Within PBEsol, a (11-20) film of BaAg2Al (about 11 Å thick (on the ordered crystal's own axes), with Li for the outermost Ag) is found to have a density of states within about 0.2 eV of the Fermi level of 0.817 states/eV per atom. Within PBEsol, the (11-20) surface of MgCd2ZnSe4 (P3m1) (4.2 Å film) is found to have an electron affinity of 3.62 eV. A free-standing 2D crystal of orthorhombic Bi₂Sb₂S₃Se₃ (Pmc2₁) (2 layers thick) was studied in r2SCAN+D3(BJ)+SOC (remark: doubtful), where its ionization energy equals 5.60 eV. Within PBEsol, hexagonal manganese metal (P6₃/mmc) is found to have a density of states within about 0.4 eV of the Fermi level of 1.367 states/eV per atom. Within LDA, tetragonal IrPd₃ (I4/mmm) is found to have a density of states within about 0.4 eV of the Fermi level of 1.406 states/eV per atom. Within PBEsol, a neutral vacant Pd site (3-fold site) in triclinic Pd₅S₂ (P-1) (28-atom supercell, S-rich conditions) is found to have a formation energy of 0.23 eV. Within HSE06, a tetragonal Ta₈Ag(100) slab (I4/mmm) (9.6 Å thick film) is found to have a calculated band gap of 0.00 eV. Within HSE06, a tetragonal VW₈(100) slab (I4/mmm) (14.1 Å thick film) is found to have a calculated band gap of 0.00 eV. tetragonal Hf₂CrRh (P4/mmm) was studied in MACE-MPA-0 (machine-learned potential), where its elastic constant C44 equals 58.05 GPa, its Poisson's ratio (Hill average) equals 0.307, its longitudinal speed of sound in a polycrystal equals 4.347 km/s, its transverse speed of sound in a polycrystal equals 2.292 km/s and its elastic Debye temperature equals 296.9 K. Within PBEsol, tetragonal Ba₅Sr₄ (I4/mmm) is found to have a lowest optical phonon at the zone centre (negative if imaginary) of 23.02 cm⁻¹. a tetragonal CdZn₄SSe₄(100) slab (I-4m2) (4.0 Å thick film) was studied in PBEsol, where its electron affinity equals 3.48 eV. A (110) slab of Ba₂Zn (thickness ~12 Å, Sr replacing the outermost Ba atoms) was studied in PBEsol, where its calculated band gap equals 0.00 eV. Within DD-r2SCANH, rhombohedral As₃SeS₂Cl₃ (R3) is found to have a calculated band gap of 1.94 eV. Within PBEsol+DMFT, an In atom occupying a Pb lattice site in cubic PbNbO₃ (Pm-3m) (dopant: In, 25%) is found to have a largest lasting moment of a d shell in the paramagnet of 0.152 μB and a largest instantaneous moment of a d shell of 1.460 μB. Within r2SCAN, the (100) surface of TlGaSe2 (I4/mcm) (4.0 Å film) is found to have an ionization energy of 5.82 eV. Within HSE06, magnesium metasilicate post-perovskite (Cmcm) is found to have a calculated widest gap near the Fermi level of 7.098 eV and a calculated gap between filled and empty levels of 7.098 eV. When MgSiO3 (enstatite, Pbca) is measured, the band gap is 8.8 eV (300 K, normal-incidence specular reflectance). Within LDA, orthorhombic manganese(II) selenide (Amm2) is found to have a largest spin moment on one atom of 4.395 μB. tetragonal V₂MoNi (P4/mmm) was studied in HSE06, where its density of states within about 0.4 eV of the Fermi level equals 0.800 states/eV per atom. an orthorhombic Sr₃AsBi(100) slab (Pmmn) (9.6 Å thick film) was studied in sX-LDA, where its calculated band gap equals 0.49 eV. Within WC, a tetragonal FePt₄Ni₄(100) slab (I4/mmm) (7.8 Å thick film) is found to have a calculated band gap of 0.00 eV. Neutral interstitial Xe in rhombohedral Ag₂Al₃ (R-3m) (35-atom supercell, Al-rich conditions) was studied in r2SCAN, where its formation energy equals 8.70 eV. Within WC, a tetragonal AgIn₄(100) slab (I4/m) (6.9 Å thick film) (remark: doubtful) is found to have a density of states within about 0.2 eV of the Fermi level of 0.479 states/eV per atom. Within PBEsol, a neutral Fe-on-Co antisite in Fe3Co2 (I4/mmm) (25-atom cell) is found to have a density of states within about 0.4 eV of the Fermi level of 0.742 states/eV per atom, a spin polarisation near the Fermi level of -41.53 %, a net spin moment of the cell of 57.22 μB and a largest spin moment on one atom of 2.728 μB. Within vdW-DF2, a neutral Se interstitial in monoclinic K₂SnZrSe₄ (P2/m) (32-atom host supercell, chemical potentials taken from the elemental phases) (remark: doubtful: it includes the strain energy of another functional's geometry) is found to have a formation energy of 1.88 eV. Within r2SCAN, a neutral Al-on-Zn antisite in BaZn2Al (R-3m) (32-atom cell) is found to have a mean outward shift of the defect site's first shell of neighbours of 0.012 Å and a largest shift of a host atom of 0.093 Å. La substituting for Y in YGe2TaO8 (I-4m2) (1 in 4) was studied in vdW-DF3-opt2, where its calculated widest gap near the Fermi level equals 3.356 eV and its calculated gap between filled and empty levels equals 3.356 eV. Within MACE-MPA-0 (machine-learned potential), trigonal CsRbLi₂Mo₂O₈ (P3) is found to have a bulk modulus of 26 GPa. Within r2SCAN, neutral interstitial Xe in trigonal CsCdVCl₆ (P312) (supercell of 27 atoms) is found to have a net spin moment of the cell of 6 μB and a largest spin moment on one atom of 1.812 μB. Within B1WC, a Na atom occupying a Mg lattice site in LiNbO3-type magnesium metatitanate (R3c) (1-in-8 replacement) is found to have a calculated widest gap near the Fermi level of 4.311 eV, a calculated gap between filled and empty levels of 0.000 eV, a net spin moment of the cell of 1 μB and a largest spin moment on one atom of 0.136 μB. In experiments on undoped MgTiO3 (geikielite, R-3), the band gap is 3.7 eV. A Ge atom occupying a Ga lattice site (site 3 of 4) in monoclinic CdGa₅Al₅O₁₆ (Cm) (1-in-5 replacement) was studied in r2SCAN+D3(BJ) (remark: doubtful: the moment doesn't fit the electron count, so bands are partly filled on this k-mesh), where its calculated widest gap near the Fermi level equals 1.529 eV and its calculated gap between filled and empty levels equals 0.000 eV. Within r2SCAN, the (110) surface of RhCo (I41/amd) (10.2 Å film) is found to have a density of states within about 0.2 eV of the Fermi level of 0.844 states/eV per atom, a spin polarisation near the Fermi level of -57.72 % and a largest spin moment on one atom of 2.249 μB. Within PBEsol, a P atom occupying a Se lattice site in tetragonal PbB₂Se₄ (I422) (1-in-16 replacement) (remark: doubtful: the moment doesn't fit the electron count, so bands are partly filled on this k-mesh) is found to have a net spin moment of the cell of 0.629 μB and a largest spin moment on one atom of 0.116 μB.